The Si–Ge complex (Si_Al–Ge_Al) in α-alumina (charge -1, spin 1/2, about C3 symmetry, nucleus: O with 1 Si at 1.77 Å and 2 Al at 1.81 to 1.84 Å, 2.77 Å from the atom with the most spin, mean of 3 alike) was studied in HSE06 (remark: this charge is never the stable one), where its principal ¹⁷O hyperfine value (smallest in size) equals -23.9 MHz, its principal ¹⁷O hyperfine value (middle in size) equals -23.9 MHz, its principal ¹⁷O hyperfine value (largest in size) equals -36.0 MHz and its core-polarization part of the isotropic ¹⁷O hyperfine coupling equals 2.72 MHz. The N–F complex (N_O–F_O) in ferroelectric orthorhombic hafnium oxide (charge -1, spin 1/2, on the O site with 3 Hf at a mean 2.10 Å and the O site with 4 Hf at a mean 2.18 Å, about C1 symmetry, nucleus: O with 4 Hf at 2.11 to 2.21 Å, 2.14 Å from the atom with the most spin) was studied in HSE06 (remark: this charge is never the stable one; the electron may be partly the host's own), where its principal ¹⁷O hyperfine value (smallest in size) equals -1.95 MHz, its principal ¹⁷O hyperfine value (middle in size) equals -2.82 MHz, its principal ¹⁷O hyperfine value (largest in size) equals -24.4 MHz and its core-polarization part of the isotropic ¹⁷O hyperfine coupling equals 4.60 MHz. The Y–Cl complex (Y_Zr–Cl_O) in monoclinic zirconia in P2₁/c (charge +1, spin 1/2, on the O site with 3 Zr at a mean 2.09 Å, about C1 symmetry, nucleus: O with 3 Zr at 2.04 to 2.18 Å, 2.65 Å from the atom with the most spin) was studied in HSE06 (remark: this charge is never the stable one), where its principal ¹⁷O hyperfine value (smallest in size) equals -0.20 MHz, its principal ¹⁷O hyperfine value (middle in size) equals -0.48 MHz, its principal ¹⁷O hyperfine value (largest in size) equals -24.9 MHz and its core-polarization part of the isotropic ¹⁷O hyperfine coupling equals 6.82 MHz. Within HSE06, the vacancy–N complex (V_Y–N_O) in cubic yttrium oxide (charge 0, spin 1, on the Y site with 6 O at a mean 2.28 Å, about C1 symmetry, nucleus: O with 1 N at 1.26 Å and 2 Y at 2.61 to 2.63 Å, 1.26 Å from the atom with the most spin) is found to have a principal ¹⁷O hyperfine value (smallest in size) of 22.6 MHz, a principal ¹⁷O hyperfine value (middle in size) of -51.5 MHz, a principal ¹⁷O hyperfine value (largest in size) of -51.7 MHz and a core-polarization part of the isotropic ¹⁷O hyperfine coupling of 40.0 MHz. Within HSE06, Ga on Mg's site next to Li on Mg's site in MgO in Fm-3m (charge +1, spin 1/2, about Cs symmetry, nucleus: O with 1 Ga at 1.99 Å, 4 Mg at 2.08 to 2.18 Å and 1 Li at 2.18 Å, 3.0 Å from the atom with the most spin, mean of 2 alike) (remark: HSE06, which gave the structure, may spread the hole too far) is found to have a principal ¹⁷O hyperfine value (smallest in size) of 2.22 MHz, a principal ¹⁷O hyperfine value (middle in size) of 2.26 MHz, a principal ¹⁷O hyperfine value (largest in size) of -8.71 MHz and a core-polarization part of the isotropic ¹⁷O hyperfine coupling of 2.91 MHz. The Ti–Ga complex (Ti_Hf–Ga_Hf) in ordered Hf₀.₅Zr₀.₅O₂ in Pc (polar orthorhombic phase, Hf and Zr in alternate (001) planes, charge 0, spin 1/2, about C1 symmetry, nucleus: O with 1 Hf at 2.10 Å, 1 O at 2.17 Å, 1 Ti at 2.17 Å and 1 Zr at 2.22 Å, 2.17 Å from the atom with the most spin) was studied in HSE06 (remark: a lower, rearranged state exists), where its principal ¹⁷O hyperfine value (smallest in size) equals -0.24 MHz, its principal ¹⁷O hyperfine value (middle in size) equals 2.01 MHz, its principal ¹⁷O hyperfine value (largest in size) equals -226 MHz and its core-polarization part of the isotropic ¹⁷O hyperfine coupling equals 65.4 MHz.